DFT results

* Au3Pd2 (Cmcm), (510) surface: DFT-r2SCAN surface formation energy 1.24 J/m2